DFT (r2SCAN) run on ordered CdSe0.6Te0.4 in R-3m finished: ρ = 6.971 g/cm³, avg. NN distance rNN = 2.901 Å, unit-cell parameter a = 4.131 Å, lattice parameter c = 50.98 Å, mean bond length between the Cd site and its 6 nearest neighbours = 2.930 Å
DFT (r2SCAN) run on ordered Ti2IrSi1.5Ge0.5 in Cm finished: formation energy = -0.90 eV per atom